Computed values

Task: estimate the PBE result for NiTiZr2Si4 (space group Pm) (-2% strain applied along the [010] axis).
Answer: volume 16 Å³ per atom

Q: What does SCAN give for HfSi2O6 (space group C222)?
A: The computed band gap is 5.5 eV.